Simulation summary

I-loss channel forming GeFI⁻ in DEA to gaseous GeFI2 by B2GP-PLYP-D3(BJ)//ωB97X-D3(BJ) (remark: not checked against measurements) -> thermochemical threshold energy at 0 K -0.48 eV
dissociative ionization of gaseous InOCl into InCl + O⁺ + 2 e⁻ by electron impact by ωB97M-V//ωB97X-D3(BJ) (remark: not checked against measurements) -> thermochemical threshold energy at 0 K 15.86 eV
the gas-phase ion-pair formation e⁻ + LiBr → Li⁺ + Br⁻ + e⁻ by CCSD(T)//ωB97X-D3(BJ) (remark: not checked against measurements) -> thermochemical threshold energy at 0 K 6.32 eV
the gas-phase dissociative ionization e⁻ + Ti(O)H → TiO⁺ + H + 2 e⁻ by PBE0-D3(BJ)//ωB97X-D3(BJ) (remark: not checked against measurements) -> thermochemical threshold energy at 0 K 9.34 eV